Calculated properties

Q: What does PBE give for a neutral Al vacancy (site 4 of 5) in BaSrAl7Ge in P4mm (30-atom cell)?
A: The density of states N(E) averaged over approximately EF ± 0.4 eV is 0.364 states/eV per atom.

Q: What does PET-OMAD-S (machine-learned potential) give for Si₂GeC(010) surface in Cm, monoclinic (t_film = 5.2 Å)?
A: The surface energy γ is 1.07 J/m^2.

Task: estimate the PBE result for Al2PAs in R3m.
Answer: lowest Γ-point phonon frequency excluding acoustic modes (imaginary reported as negative) 90.15 cm⁻¹, relative permittivity εr (electronic contribution, averaged over directions) 8.796, long-wavelength refractive index n∞ averaged over polarisation directions 2.966 and ne − no 0.000

Q: What does PET-OMAD-S (machine-learned potential) give for the (100) surface of NaLiAl2Se4 in C2221 (9.1 Å film)?
A: The surface energy γ is 0.93 J/m^2.

Q: What does PBE give for ordered NiGe₀.₅Si₀.₅(110) surface in Pmm2, orthorhombic (t_film = 6.9 Å)?
A: The surface energy γ is 0.78 J/m^2.

Q: What does PET-OMAD-S (machine-learned potential) give for BaCuP(112̄0) surface in P6₃/mmc, hexagonal (t_film = 6.3 Å)?
A: The surface energy γ is 0.77 J/m^2.

Q: What does PBE0@PBE give for Li₄AlTaO₆(010) surface in Amm2, orthorhombic (t_film = 10.3 Å)?
A: The ionization potential (IP) is 6.78 eV.

Task: estimate the PBE+D3(BJ) result for CrB-type SrSi(100) surface in Cmcm, orthorhombic (t_film = 7.2 Å).
Answer: vacuum work function 3.36 eV

Q: What does PBEsol give for Ni substituting for Zn in MgCdZnO3 in Cm (1 in 6)?
A: The substitution energy E_sub is 2.41 eV.

Task: estimate the LDA result for NbPS(001) surface in Immm, orthorhombic (t_film = 5.9 Å) (remark: doubtful: it includes the strain energy of another functional's geometry).
Answer: surface energy γ 1.69 J/m^2

Task: estimate the PBEsol result for ordered Zr₀.₅Ti₀.₅Si₀.₅Ge₀.₅ in P2₁/m, monoclinic.
Answer: unit cell dimension a 5.201 Å, b 3.703 Å, cell length c 7.291 Å, density 6.062 g/cm³, mean NN distance 2.558 Å and β angle of the conventional unit cell 110.7 °

Q: What does PBE give for N-phase NaNbO₃(112̄0) surface (t_film = 5.5 Å)?
A: The ionization potential (IP) is 5.74 eV.